## (100) FeSrBa2O6 surface (space group I4/m), 5.9 Å film
HSE results
conduction band minimum below the vacuum level: 3.45 eV

## Ga2Ca2Sr (space group I4/mmm)
LDA results
electronic DOS in a window of about ±0.2 eV centered on the Fermi energy: 0.855 states/eV per atom

## (001) plumbic oxide surface (space group Pnma), 8.5 Å film
GGA-PBEsol results
remark: doubtful: the cells may differ in a second way, such as a distortion that only some of them made, so their differences needn't come from the stated change
ionisation energy: 7.99 eV

## Zr2Co2Al (space group P4/mbm), (100) surface, 6.9 Å film
r²SCAN results
surface energy per unit area: 2.16 J m⁻²

## SnGe9Si2 (space group Cm), Bi substituting for Ge (site 4 of 9), 1 in 27
LDA results
substitution energy E_sub: 1.29 eV

## Nb4Ti4Si5Ge3 (space group Pm)
HSEsol results
electronic DOS in a window of about ±0.4 eV centered on the Fermi energy: 0.384 states/eV per atom

## CoCaSi (space group P4/nmm)
MS-PBEl results
remark: doubtful: it includes the strain energy of another functional's geometry
formation energy: -0.43 eV per atom

## (010) AlCuNi surface (space group Cmcm), 17.6 Å film
HSE results
electronic DOS in a window of about ±0.2 eV centered on the Fermi energy: 0.308 states/eV per atom

## SnNi2Sb (space group P-6m2)
r²SCAN results
lattice constant a: 3.939 Å
cell length c: 5.058 Å

## Ca3PdNi (space group P21/m), (010) surface, 8.3 Å film
optB88-vdW results
electronic DOS in a window of about ±0.2 eV centered on the Fermi energy: 0.631 states/eV per atom

## Pd2NiV4 (space group Cmmm)
r²SCAN results
electronic DOS in a window of about ±0.4 eV centered on the Fermi energy: 1.066 states/eV per atom
mixing energy relative to V4Ni3 and V4Pd3 in the P6/mmm structure: 3.385 meV atom⁻¹

## SrTa4O11 (space group P6322), Si substituting for O (site 3 of 3), 1 in 22
r²SCAN results
substitution energy E_sub: 8.47 eV

## (100) Zn3Cd2SSe4 surface (space group C2), 9.1 Å film
GGA-PBEsol results
ionisation energy: 5.48 eV

## (010) Mo2NbTa surface (space group Cmm2), 9.2 Å film
GGA-PBEsol results
surface energy per unit area: 2.77 J m⁻²

## (010) Rh2Cr surface (space group Cmcm), 20.5 Å film
r2SCAN+rVV10 results
surface energy per unit area: 3.42 J m⁻²

## CuRh3 (space group R-3m)
r²SCAN results
atomic volume: 13.3 Å³/atom